Calculated properties

We ran PBEsol on Cd$_3$ZnS$_3$Te (Pm) (+1% equibiaxial strain in (010), other strain components zero) and found that its lowest optical phonon at the zone centre (negative if imaginary) is 42.91 cm⁻¹. When NbCoNiAl (F$\bar{4}$3m) (at 1.5 GPa) is calculated with SevenNet-l3i5 (machine-learned potential), the lowest optical phonon at the zone centre (negative if imaginary) is -38.45 cm⁻¹. When BaZnBiBr (R$\bar{3}$m) is calculated with PBEsol, the lowest optical phonon at the zone centre (negative if imaginary) is 13.05 cm⁻¹. We ran PBEsol on ZnGePAs (R3m) (at 4 GPa) and found that its lowest optical phonon at the zone centre (negative if imaginary) is 59.41 cm⁻¹.